At the r2SCAN on HSE06 geometries level, P incorporated on the Si sublattice adjacent to vanadium incorporated on the Si sublattice in 4H-SiC (4H polytype, charge +1, spin 1/2, on the quasi-cubic site of Si and the quasi-cubic site of Si, about C1 symmetry, nucleus: Si with 4 C at 1.87 to 1.89 Å, 3.1 Å from the atom with the most spin) (remark: the isotropic part lacks core polarization) shows an isotropic ²⁹Si hyperfine coupling a of -30.8 MHz and an axial ²⁹Si hyperfine coupling b (A∥ = a + 2b) of -2.10 MHz.

According to HSE06, the point defect Re$_{i}$ in Si (charge 0, spin 1/2, about D2 symmetry, nucleus: Si with 4 Si at 2.35 to 2.36 Å, 4.5 Å from the atom with the most spin, mean of 4 alike, the higher in axial coupling's size of 2 such) (remark: the isotropic part lacks core polarization) has an isotropic ²⁹Si hyperfine coupling a of -23.9 MHz and an axial ²⁹Si hyperfine coupling b (A∥ = a + 2b) of -0.70 MHz.